PBEsol with a finer k-mesh on r2SCAN+rVV10 geometries run on orthorhombic (Pca2_1) Hf₀.₅Zr₀.₅O₂(001) ferroelectric capacitor with Ti-terminated TiN(111) electrodes at zero bias, 8 cation planes thick, ordered alloy, rock-salt TiN strained to fit the film, abrupt single-domain model, polarization counted from cubic fluorite, polarized from bottom to top, with one added O atom between cation planes 5 and 6 from the bottom, one per 79 Å², neutral cell (remark: not checked against measurements; the added atom left the layer that it was put in; the film became distorted at an interface) finished: energy to add one O relative to O₂ at 0 K, uncorrected = -4.34 eV